First-principles data

- Hf2ZrNbN4 (space group I-4m2): r2SCAN lattice constant a 4.515 Å, lattice constant c 9.030 Å
- Sr2ZrAlO6 (space group Fm-3m), neutral vacant O site, 30-site supercell: r2SCAN mean outward shift of the defect site's first shell of neighbours 0.165 Å, largest shift of a host atom 0.436 Å
- TaPd5Al4 (space group P4/mmm), (101) facet, 8.7 Å thick film: PET-OMat-S (machine-learned potential) surface energy 1.62 J/m²
- YSc3In2N6 (space group P-3m1), neutral Sc on the In site, 36-atom cell, μi = μi(pure element): HSE06 (remark: doubtful: it includes the strain energy of another functional's geometry) formation energy -4.60 eV
- Pt6Ni5Si (space group Cmmm), (010) surface, 5.8 Å film: PBEsol+DMFT largest lasting moment of a d shell in the paramagnet 0.758 μB, largest instantaneous moment of a d shell 1.071 μB, mass enhancement of the quasiparticles 3.017
- CuCoAl (space group P-62m): mBEEF (remark: doubtful: it includes the strain energy of another functional's geometry) formation energy -0.19 eV per atom
- Ag2ZnGeTe4 (space group I-4), Ga-on-Ge substitution, 1/4 substitution: AM05 computed widest gap near the Fermi level 0.490 eV, computed gap between filled and empty levels 0.000 eV
- Na2Li2ZrO4 (space group C2/m): HSE06 computed band gap 5.04 eV
- ZnIn3AsTe4 (space group P1): DD-r²SCANH computed widest gap near the Fermi level 1.621 eV, computed gap between filled and empty levels 1.621 eV
- TiV2N (space group P4/nmm): r2SCAN lattice constant a 3.021 Å, lattice constant c 10.18 Å
- Co2BiO6 (space group P-31m): PET-OMat-S (machine-learned potential) (remark: without LO-TO splitting) highest zone-center phonon frequency 596 cm⁻¹
- La3Pd3Ge (space group Imm2): r2SCAN volume 24.8 Å³ per atom